Computed values

GGA-PBEsol run on Au2InSb (#6) finished: electronic density of states near the Fermi level (within about 0.4 eV) = 0.392 states/eV per atom
HSE run on Sc2FeZn4Ge2 (#139), (110)-layered antiferromagnetic order (remark: doubtful: it includes the strain energy of another functional's geometry) finished: energy relative to the ferromagnetically initialized state = 125.9 meV per Fe atom
GAM run on SeO2 (#26), (010) plane strained biaxially by +2%, remaining dimensions unchanged finished: onset of the high-absorption region (α ≥ 10/μm) = 4.140 eV, reflectivity at 589 nm = 13.17 %, index of refraction n for 589 nm light = 2.139, imaginary part of the refractive index at 589 nm = 0.000, index of refraction n for 193 nm light = 1.790, imaginary part of the refractive index at 193 nm = 1.192; vs measured: unstrained SeO2 (P42/mbc): refractive index 1.76 (at 589 nm)
LDA run on Hf2TaS2Se4 (#156), uniaxial strain ∥ [0001]: +1.6% finished: electronic density of states near the Fermi level (within about 0.2 eV) = 0.311 states/eV per atom